Crystal & Symmetry & Method & Result \\
\hline
tetragonal Cu3Sc2Ca & P4/mmm & r2SCAN & calcium 3d density of states at the Fermi energy per eV per calcium atom 0.56; scandium 3d density of states at the Fermi energy per eV per scandium atom 0.88; copper 3d density of states at the Fermi energy per eV per copper atom 0.094 \\
orthorhombic HfMgO3 & Pnma & r2SCAN+SOC & valence-band spin splitting Δv 0.00 meV; valence-band spin-splitting strength αv 0.00 eV Å; conduction-band spin splitting Δc 0.00 meV; CB spin-splitting coefficient α 0.00 eV Å \\